Computed values

## LaRhPtSn2 (P4/nmm)
DFT (r2SCAN) results
imaginary part of the dielectric constant due to interband transitions at 0.5 eV: 60
imaginary part of the dielectric constant due to interband transitions at 0.75 eV: 43
imaginary part of the dielectric constant due to interband transitions at 1 eV: 32
imaginary part of the dielectric constant due to interband transitions at 1.25 eV: 24
imaginary part of the dielectric constant due to interband transitions at 1.5 eV: 18
imaginary part of the dielectric constant due to interband transitions at 2 eV: 19

## La4RhAu3 (Pmm2)
DFT (r2SCAN) results
imaginary part of the dielectric constant due to interband transitions at 0.5 eV: 88
imaginary part of the dielectric constant due to interband transitions at 0.75 eV: 43
imaginary part of the dielectric constant due to interband transitions at 1 eV: 27
imaginary part of the dielectric constant due to interband transitions at 1.25 eV: 19
imaginary part of the dielectric constant due to interband transitions at 1.5 eV: 18
imaginary part of the dielectric constant due to interband transitions at 2 eV: 14

## monoclinic CaGa7 (C2/m)
DFT (r2SCAN) results
imaginary part of the dielectric constant due to interband transitions at 3 eV: 16
imaginary part of the dielectric constant due to interband transitions at 5 eV: 3.7

## tetragonal HfIn3 (I4/mmm)
DFT (r2SCAN) results
imaginary part of the dielectric constant due to interband transitions at 3 eV: 25
imaginary part of the dielectric constant due to interband transitions at 5 eV: 8.2

## monoclinic Au5Zn2Al2 (C2/m)
DFT (r2SCAN) results
imaginary part of the dielectric constant due to interband transitions at 0.5 eV: 98
imaginary part of the dielectric constant due to interband transitions at 0.75 eV: 80
imaginary part of the dielectric constant due to interband transitions at 1 eV: 44
imaginary part of the dielectric constant due to interband transitions at 1.25 eV: 30
imaginary part of the dielectric constant due to interband transitions at 1.5 eV: 21
imaginary part of the dielectric constant due to interband transitions at 2 eV: 18

## orthorhombic Zr3RhS (Cmcm)
DFT (r2SCAN) results
imaginary part of the dielectric constant due to interband transitions at 0.5 eV: 52
imaginary part of the dielectric constant due to interband transitions at 0.75 eV: 47
imaginary part of the dielectric constant due to interband transitions at 1 eV: 36
imaginary part of the dielectric constant due to interband transitions at 1.25 eV: 32
imaginary part of the dielectric constant due to interband transitions at 1.5 eV: 29
imaginary part of the dielectric constant due to interband transitions at 2 eV: 20

## cubic ErPd3S4 (Pm-3n)
DFT (r2SCAN) results
imaginary part of the dielectric constant due to interband transitions at 0.5 eV: 23
imaginary part of the dielectric constant due to interband transitions at 0.75 eV: 8.2
imaginary part of the dielectric constant due to interband transitions at 1 eV: 2.5
imaginary part of the dielectric constant due to interband transitions at 1.25 eV: 4.1
imaginary part of the dielectric constant due to interband transitions at 1.5 eV: 6.0
imaginary part of the dielectric constant due to interband transitions at 2 eV: 14

## SrCa3Zn2 (P4mm)
DFT (r2SCAN) results
imaginary part of the dielectric constant due to interband transitions at 0.5 eV: 60
imaginary part of the dielectric constant due to interband transitions at 0.75 eV: 30
imaginary part of the dielectric constant due to interband transitions at 1 eV: 18
imaginary part of the dielectric constant due to interband transitions at 1.25 eV: 16
imaginary part of the dielectric constant due to interband transitions at 1.5 eV: 16
imaginary part of the dielectric constant due to interband transitions at 2 eV: 5.9

## Tl2GeAs2Te6 (P-3)
r2SCAN+rVV10 results
imaginary part of the dielectric constant due to interband transitions at 3 eV: 18
imaginary part of the dielectric constant due to interband transitions at 5 eV: 9.6

## SrAgZn2Sn (Imm2)
DFT (r2SCAN) results
imaginary part of the dielectric constant due to interband transitions at 3 eV: 11
imaginary part of the dielectric constant due to interband transitions at 5 eV: 4.7

## tetragonal BaRu4Sn6 (I-42m)
DFT (r2SCAN) results
imaginary part of the dielectric constant due to interband transitions at 0.5 eV: 42
imaginary part of the dielectric constant due to interband transitions at 0.75 eV: 13
imaginary part of the dielectric constant due to interband transitions at 1 eV: 12
imaginary part of the dielectric constant due to interband transitions at 1.25 eV: 16
imaginary part of the dielectric constant due to interband transitions at 1.5 eV: 18
imaginary part of the dielectric constant due to interband transitions at 2 eV: 17

## orthorhombic TaRu3 (Imm2)
DFT (r2SCAN) results
imaginary part of the dielectric constant due to interband transitions at 0.5 eV: 66
imaginary part of the dielectric constant due to interband transitions at 0.75 eV: 58
imaginary part of the dielectric constant due to interband transitions at 1 eV: 58
imaginary part of the dielectric constant due to interband transitions at 1.25 eV: 54
imaginary part of the dielectric constant due to interband transitions at 1.5 eV: 50
imaginary part of the dielectric constant due to interband transitions at 2 eV: 43

## tetragonal YZrAs (P4/nmm)
DFT (r2SCAN) results
imaginary part of the dielectric constant due to interband transitions at 0.5 eV: 26
imaginary part of the dielectric constant due to interband transitions at 0.75 eV: 25
imaginary part of the dielectric constant due to interband transitions at 1 eV: 20
imaginary part of the dielectric constant due to interband transitions at 1.25 eV: 23
imaginary part of the dielectric constant due to interband transitions at 1.5 eV: 20
imaginary part of the dielectric constant due to interband transitions at 2 eV: 11

## orthorhombic Sn2TeSe3 (Pmn2_1)
r2SCAN+rVV10 results
imaginary part of the dielectric constant due to interband transitions at 0.5 eV: 1.0
imaginary part of the dielectric constant due to interband transitions at 0.75 eV: 1.0
imaginary part of the dielectric constant due to interband transitions at 1 eV: 1.6
imaginary part of the dielectric constant due to interband transitions at 1.25 eV: 3.7
imaginary part of the dielectric constant due to interband transitions at 1.5 eV: 5.8
imaginary part of the dielectric constant due to interband transitions at 2 eV: 9.9

## rhombohedral Au2SnAs (R-3m)
DFT (r2SCAN) results
imaginary part of the dielectric constant due to interband transitions at 3 eV: 8.5
imaginary part of the dielectric constant due to interband transitions at 5 eV: 3.8

## rhombohedral BaYTe2 (R-3m)
r2SCAN+rVV10 results
imaginary part of the dielectric constant due to interband transitions at 3 eV: 2.7
imaginary part of the dielectric constant due to interband transitions at 5 eV: 9.1

## ZrNb2Ir (F-43m)
DFT (r2SCAN) results
imaginary part of the dielectric constant due to interband transitions at 0.5 eV: 78
imaginary part of the dielectric constant due to interband transitions at 0.75 eV: 71
imaginary part of the dielectric constant due to interband transitions at 1 eV: 64
imaginary part of the dielectric constant due to interband transitions at 1.25 eV: 71
imaginary part of the dielectric constant due to interband transitions at 1.5 eV: 42
imaginary part of the dielectric constant due to interband transitions at 2 eV: 32

## orthorhombic BaAgAuZn2 (Imm2)
DFT (r2SCAN) results
imaginary part of the dielectric constant due to interband transitions at 3 eV: 6.5
imaginary part of the dielectric constant due to interband transitions at 5 eV: 4.7

## cubic HfNiPdIn (F-43m)
DFT (r2SCAN) results
imaginary part of the dielectric constant due to interband transitions at 0.5 eV: 45
imaginary part of the dielectric constant due to interband transitions at 0.75 eV: 37
imaginary part of the dielectric constant due to interband transitions at 1 eV: 41
imaginary part of the dielectric constant due to interband transitions at 1.25 eV: 21
imaginary part of the dielectric constant due to interband transitions at 1.5 eV: 14
imaginary part of the dielectric constant due to interband transitions at 2 eV: 14

## Co2HfSi (Fm-3m)
DFT (r2SCAN) results
imaginary part of the dielectric constant due to interband transitions at 0.5 eV: 8.3
imaginary part of the dielectric constant due to interband transitions at 0.75 eV: 6.3
imaginary part of the dielectric constant due to interband transitions at 1 eV: 7.6
imaginary part of the dielectric constant due to interband transitions at 1.25 eV: 9.3
imaginary part of the dielectric constant due to interband transitions at 1.5 eV: 8.6
imaginary part of the dielectric constant due to interband transitions at 2 eV: 9.0

## Ni9Al3C (P4/mmm)
DFT (r2SCAN) results
imaginary part of the dielectric constant due to interband transitions at 3 eV: 8.6
imaginary part of the dielectric constant due to interband transitions at 5 eV: 8.1

## tetragonal TaRh2Cu (P4/mmm)
DFT (r2SCAN) results
imaginary part of the dielectric constant due to interband transitions at 0.5 eV: 13
imaginary part of the dielectric constant due to interband transitions at 0.75 eV: 15
imaginary part of the dielectric constant due to interband transitions at 1 eV: 20
imaginary part of the dielectric constant due to interband transitions at 1.25 eV: 22
imaginary part of the dielectric constant due to interband transitions at 1.5 eV: 30
imaginary part of the dielectric constant due to interband transitions at 2 eV: 35

## cubic Ba2AgBiO6 (Fm-3m)
DFT (r2SCAN) results
imaginary part of the dielectric constant due to interband transitions at 0.5 eV: 15
imaginary part of the dielectric constant due to interband transitions at 0.75 eV: 22
imaginary part of the dielectric constant due to interband transitions at 1 eV: 18
imaginary part of the dielectric constant due to interband transitions at 1.25 eV: 8.9
imaginary part of the dielectric constant due to interband transitions at 1.5 eV: 6.9
imaginary part of the dielectric constant due to interband transitions at 2 eV: 6.2

## orthorhombic Pt2Zn (Pnma)
DFT (r2SCAN) results
imaginary part of the dielectric constant due to interband transitions at 0.5 eV: 86
imaginary part of the dielectric constant due to interband transitions at 0.75 eV: 63
imaginary part of the dielectric constant due to interband transitions at 1 eV: 53
imaginary part of the dielectric constant due to interband transitions at 1.25 eV: 52
imaginary part of the dielectric constant due to interband transitions at 1.5 eV: 45
imaginary part of the dielectric constant due to interband transitions at 2 eV: 27